{"compound": "tetragonal Al2Cu", "space_group": "I4/mcm", "system": "rhodium atoms randomly occupying copper lattice sites, defect-to-lattice-site ratio 11.9:100, corresponding to 36% of the copper positions", "method": "GGA-PBEsol", "volumetric mass density [g/cm3]": 4.91, "volume change relative to the perfect crystal with the same number of lattice sites (uncertainty at least 0.5 percentage points) [%]": 2.3}